Simulation summary

Within rev-vdW-DF2, the Al-terminated NiAl(100) surface with one Al atom at 5.7 Å depth replaced by Cl (remark: this method missed its lab check on pure metals; the clean slab may be magnetic) is found to have an E_f(Cl_Al) vs. HCl(g) − 0.5 H2(g) and solid Al of 4.36 eV.
the gas-phase reaction Ru(mmp)2 → Ru(mmp) + mmp (mmp: 1-methoxy-2-methyl-2-propoxo) was studied in r2SCAN-D4//PBE0-D3(BJ) (remark: not checked against measurements), where its bond dissociation enthalpy at 298 K equals 425.6 kJ mol⁻¹.
the reaction Pt(MeCp)(CH3)2* → Pt(CH3)2* + (MeCp)* on Si-terminated PtSi(011) (axes b < a < c) was studied in RPBE//rev-vdW-DF2 (remark: the barrier may be far too high, as the path may not begin at the reactant's lowest pose), where its reaction barrier measured from the adsorbed reactant equals 0.36 eV.
interstitial C near the interface of SiO2 on 4H-SiC(11-20) (4.7 Å into the amorphous SiO2 from interface 1, bonded to 2 O + 1 Si at charge +2, bonded to 1 O + 2 Si at charge -2, Fermi level at the VBM of 4H-SiC, against graphite) was studied in r²SCAN (remark: one site in one model; not converged with the cell's size; not checked against measurements), where its E_form(q = -1) equals 6.78 eV and its E_form(q = -2) equals 9.89 eV.
the dissociative attachment process e + LaI3 → I + LaI2⁻ in the gas phase was studied in ωB97M-V//ωB97X-D3(BJ) (remark: not checked against measurements), where its thermodynamic threshold energy at 0 K equals 2.29 eV.
gaseous NiOI (name: iodooxonickel) was studied in binary-encounter-Bethe (BEB) theory on Hartree-Fock orbitals with an ωB97M-V threshold (remark: not checked against measurements; its ionization threshold is unsure; Hartree-Fock's electronic state may differ from DFT's), where its total cross section for ionization by electron impact at 70 eV equals 9.09 Å², its total cross section for ionization by electron impact at 100 eV equals 8.71 Å², its total cross section for ionization by electron impact at 200 eV equals 7.00 Å², its total cross section for ionization by electron impact at 500 eV equals 4.30 Å² and its total cross section for ionization by electron impact at 1000 eV equals 2.69 Å².
The reaction C3H9OSi* + H2O → C3H10OSi + OH* at a full inhibitor layer of (dimethylamino)trimethylsilane (bound by SiMe3(NMe2) + H* → SiC3H9* + C2H7N; 3.0 per nm²) on hydroxylated monoclinic ZrO2 (-111) surface with a bridging OH density of 4.5 nm⁻² (10 Pa gas pressure, 1.33 nm² cell) was studied in transition-state theory on HSE06-D3(BJ)//r2SCAN+rVV10 (remark: r2SCAN+rVV10 missed its lab check on layers' densities and losses; a higher saddle may lie on the way), where its activation energy for reaction out of the adsorbed state from the Arrhenius equation at 250 °C equals 0.85 eV, its common logarithm of the forward reaction rate coefficient (per second, from the adsorbed state) at 250 °C equals 4.0, its log10(k_−1/s⁻¹) for the reverse step at 250 °C equals 11.5 and its log10 of the probability of reaction per gas-surface collision at 250 °C equals -6.6.
Within transition-state theory on rev-vdW-DF2//r2SCAN+rVV10, the reaction [C3H8N]* + HfCl4 → Cl* + [C3H8N]HfCl3* at a full inhibitor layer of trimethylamine (bound by NMe3 → C3H8N* + ½ H2; 3.4 per nm²) on clean W(110) surface (10 Pa gas pressure, 1.48 nm² cell) (remark: not checked against measurements; a product has no bond to the surface, and might desorb; includes a rearrangement of the surface; the product can fall back, so it assumes a further step that takes 1 s; the top may be a constrained point on the way into the layer; with estimated vibrations) is found to have a base-10 logarithm of the per-site net rate in s⁻¹ at 150 °C, assuming no competing reactions of -8.3, a base-10 logarithm of the per-site net rate in s⁻¹ at 250 °C, assuming no competing reactions of -9.4 and a base-10 logarithm of the per-site net rate in s⁻¹ at 350 °C, assuming no competing reactions of -10.1.
A Si dangling bond (backed by three Si, a model of the Pb1 centre) near the interface of Si4O5N2 on Si(001) (1.0 Å into the Si from interface 2, total charge 0, reaction: Si-H + H2O → Si-OH + H2) was studied in r2SCAN+rVV10 (remark: one path at one site in one model; the bonds that change differ from those named; the products have a lower arrangement; not checked against measurements), where its activation energy for the reverse reaction, E_a,r equals 1.46 eV and its energy difference between final and initial states, E_f − E_i equals 0.63 eV.
An In atom (bonded to 5 O and 1 H; to 5 O without the defect; 2.36 Å from the defect) at an O vacancy holding one H (charge +1; as H on metal; the missing O was bonded to 4 In; nearest metals In at 2.1 Å, In at 2.2 Å, In at 2.2 Å, In at 2.4 Å and Zn at 3.5 Å) in amorphous In-Zn-O with In:Zn = 1:1 was studied in LAK on r2SCAN geometries (remark: such values missed their lab check, which had only other elements; a learned potential made the glass), where its ¹¹⁵In NMR quadrupolar coupling parameter C_Q equals 158 MHz.
a Si dangling bond (backed by two Si and one O) with added F near the interface of Al2O3 on Si(001) (0.6 Å into the Si from interface 2, the lower (001) face of Si against Al2O3) was studied in r²SCAN (remark: one site in one model; the site was built around H, so may be tight; a lower structure may be missing; not checked against measurements), where its BE w.r.t. interstitial F at 8.0 Å into Si (BE > 0 if bound, E_F = E_VBM of Si) equals 3.04 eV, its fluorine binding energy relative to its interstitial position 8.0 Å into the silicon (Fermi energy at the centre of the Si band gap, positive if favourable) equals 3.32 eV and its binding energy E_b vs. F_i located 8.0 Å into the Si (E_F at the Si CBM, positive = bound) equals 2.95 eV.
Within ωB97M-V with measured sublimation enthalpies, the reaction 1/3 Ru3(CO)12(g) + 2 O2(g) → Ru(s) + 4 CO2(g) (remark: this method missed its lab check) is found to have a ΔH_rxn(298 K) of -10.16 eV.
Within GGA-PBEsol, diffusion of the Si self-interstitial along the (211) twin boundary in C11b WSi2 (remark: not checked against measurements) is found to have a segregation energy relative to the same defect in bulk WSi2 (negative = favourable) of -4.44 eV.
adsorbed SiF2 on amorphous SiO2 at an OH coverage of 4.1 groups per nm² (molecular adsorption, coverage 0.69 nm⁻²) was studied in r2SCAN+rVV10 (remark: this method missed its lab check; one small patch, and a learned potential made the glass; the surface is metastable, as it has a lower form; at best metastable, as a reacted form is lower in r2SCAN+rVV10), where its ΔE_ads (negative means binding) equals -0.87 eV.
Within transition-state theory on r2SCAN+rVV10, the reaction C5H7O2* + H2 → Hacac + H* at a full inhibitor layer of acetylacetone (enol) (bound by Hacac + OH* → C5H7O2* + H2O; 2.8 per nm²) on OH-covered Cu2O(100) (5.6 bridging OH per nm²), a model for native Cu oxide (10 Pa gas pressure, 1.43 nm² cell) (remark: this method missed its lab check on layers' densities and losses) is found to have an Arrhenius desorption energy E_des of the gaseous product, T = 250 °C of 0.55 eV, a base-10 logarithm of the Arrhenius A factor for release of the gaseous product from the surface, in s⁻¹, at 250 °C of 17.7 and a log10(k_des/s⁻¹) of the gaseous product at 250 °C of 12.4.
One He atom in glassy Al2O3 was studied in r2SCAN+rVV10 (remark: not checked against measurements; a learned potential made the glass), where its gas permeation barrier, taken as the maximum insertion energy along the easiest path through the glass with respect to the free gas (median of 5 supercells) equals 1.54 eV, its median ZPE-corrected permeation barrier over 5 cells, from the free gas to the highest point of the easiest path through the amorphous network equals 1.64 eV, its median diffusion barrier over 5 cells (highest point on the lowest-barrier path through the glass, relative to the lowest-energy site) equals 1.40 eV and its E_diff incl. ZPE (top of easiest path through the glass vs. lowest site, median of 5 cells) equals 1.44 eV.